rhombohedral Hg7Se3Te4 (space group R3m) | GGA-PBEsol | calculated Eg 0.0 eV
hexagonal YSeF (space group P-6m2) | HSE06 | calculated Eg 2.3 eV